| Crystal | Symmetry | System | Theory | Remark | Result |
|---|---|---|---|---|---|
| Pd8Mn | I4/mmm | AFM, alternating (101) planes | OFR2 | doubtful: it includes the strain energy of another functional's geometry | total energy relative to the ferromagnetically initialized calculation -28.04 meV per Mn atom |
| zircon lutetium orthovanadate | - | (001) plane strained biaxially by +3% | HSE06 | - | electron band mass 1.12 mₑ |
| HfNb3Pt8 | Immm | - | SevenNet-l3i5 (machine-learned potential) | - | E_f -0.81 eV per atom |
| Sr2ErPt4Si3 | P-4m2 | - | PBEsol | - | magnetic moment per atom 0.27 μ_B/atom |